Calculated properties

crystal  space group  case  method  remark  result
Ni3CuAl4  Im-3m, #229  neutral Cu monovacancy, 32-atom cell  vdW-DF2  -  electronic DOS in a window of about ±0.4 eV centered on the Fermi energy 0.366 states/eV per atom
Pd3Ni3AgAu2In6  R3, #146  -  DFT-PBEsol  -  electronic DOS in a window of about ±0.4 eV centered on the Fermi energy 0.480 states/eV per atom; mixing enthalpy with respect to P3m1 PdNiAuIn2 and P3m1 PdNiAgIn2 0.470 meV atom⁻¹
ordered Ba0.5Ca0.5NiSi  P4mm, #99  -  DFT-PBEsol  -  electronic DOS in a window of about ±0.4 eV centered on the Fermi energy 0.724 states/eV per atom
ordered Hf0.2Ti0.8C  I4/mmm, #139  neutral Ti monovacancy (site 2 of 2), 50-atom cell  DFT-HSE06  doubtful: the cell's symmetry or starting geometry may have kept it from a lower structure  electronic DOS in a window of about ±0.4 eV centered on the Fermi energy 0.161 states/eV per atom
Sr2Au3Zn4Al  C222, #21  Hg at the Au position (5-fold site), 1 in 9  DFT-r2SCAN  -  electronic DOS in a window of about ±0.4 eV centered on the Fermi energy 0.427 states/eV per atom
RhCo3Ni2Al6  Fmmm, #69  Fe at the Ni position, 1 in 4  DFT-r2SCAN  doubtful  electronic DOS in a window of about ±0.4 eV centered on the Fermi energy 0.268 states/eV per atom; spin polarization around the Fermi energy 20.36 %; net spin magnetisation per cell 3.147 μB; largest atomic spin magnetic moment 1.053 μB
TiIrPt2  P4/mmm, #123  Ag at the Pt position, 1 in 16  r²SCAN+rVV10  -  electronic DOS in a window of about ±0.4 eV centered on the Fermi energy 0.467 states/eV per atom
CaPd2Sn  P6_3/mmc, #194  neutral native Ca interstitial, 32-atom cell  DFT-HSE06  -  electronic DOS in a window of about ±0.4 eV centered on the Fermi energy 0.373 states/eV per atom
HfIrCoAl  I-4m2, #119  -  r²SCAN+rVV10  -  electronic DOS in a window of about ±0.4 eV centered on the Fermi energy 0.245 states/eV per atom; spin polarization around the Fermi energy 93.82 %; largest atomic spin magnetic moment 1.288 μB
In2AlF6  C2/m, #12  O at the F position (2-fold site), 4.17% O  r²SCAN+SOC  -  electronic DOS in a window of about ±0.4 eV centered on the Fermi energy 0.022 states/eV per atom
NbNi2Al  P4/mmm, #123  -  DFT-PBEsol  -  electronic DOS in a window of about ±0.4 eV centered on the Fermi energy 0.680 states/eV per atom
Zr8C3N2  C2/m, #12  P at the C position (site 2 of 2), 1 in 6  OFR2  -  electronic DOS in a window of about ±0.4 eV centered on the Fermi energy 0.459 states/eV per atom
CsUCuS3  Cmcm  Cd substituting for Cu, 16.7% Cd  DFT (LDA)  -  electronic DOS in a window of about ±0.4 eV centered on the Fermi energy 1.084 states/eV per atom; spin polarization around the Fermi energy 95.72 %; net spin magnetisation per cell 13 μB; largest atomic spin magnetic moment 1.878 μB
Ag4Zn  C2/m, #12  Cu at the Ag position, 1 in 24  DFT-r2SCAN  -  electronic DOS in a window of about ±0.4 eV centered on the Fermi energy 0.263 states/eV per atom
ordered Sn0.5Ge0.125Si0.375  R3m, #160  -  DFT-r2SCAN  doubtful: the average over energy may be far from the value at the Fermi level itself, and can even change the other way  electronic DOS in a window of about ±0.4 eV centered on the Fermi energy 0.166 states/eV per atom
alpha-TiAu  -  Fe at the Ti position, 1 in 16  DFT-PBEsol  -  electronic DOS in a window of about ±0.4 eV centered on the Fermi energy 0.674 states/eV per atom; spin polarization around the Fermi energy 3.94 %; net spin magnetisation per cell 2.296 μB; largest atomic spin magnetic moment 2.422 μB
Ga2Al2N3P  R3m, #160  Sc at the Al position (3-fold site), 1 in 8  DFT-r2SCAN  -  electronic DOS in a window of about ±0.4 eV centered on the Fermi energy 0.079 states/eV per atom
Hf3S4Te2  C2/m, #12  Bi at the Hf position (5-fold site), 1 in 9  r²SCAN+D3(BJ)  doubtful: the average over energy may be far from the value at the Fermi level itself, and can even change the other way  electronic DOS in a window of about ±0.4 eV centered on the Fermi energy 0.124 states/eV per atom
Cu2Ni3Ge2  R-3m, #166  -  DFT (LDA)  -  electronic DOS in a window of about ±0.4 eV centered on the Fermi energy 0.468 states/eV per atom
Hf2TaSn2Se10  C2/m, #12  -  HSE06+D3(BJ)  -  electronic DOS in a window of about ±0.4 eV centered on the Fermi energy 0.125 states/eV per atom
Y2Pt  Pnma, #62  Al at the Pt position, 1 in 8  DFT-r2SCAN  -  electronic DOS in a window of about ±0.4 eV centered on the Fermi energy 0.888 states/eV per atom
RhCu4  I4/m, #87  neutral Rh monovacancy, 30-atom cell  AM05  -  electronic DOS in a window of about ±0.4 eV centered on the Fermi energy 0.559 states/eV per atom
Nb4InSiC2  P-6m2, #187  neutral Nb monovacancy (site 2 of 2), 32-atom cell  DFT-PBEsol  -  electronic DOS in a window of about ±0.4 eV centered on the Fermi energy 0.470 states/eV per atom
Sr2PtNiO6  R-3, #148  -  TASK  -  electronic DOS in a window of about ±0.4 eV centered on the Fermi energy 0.508 states/eV per atom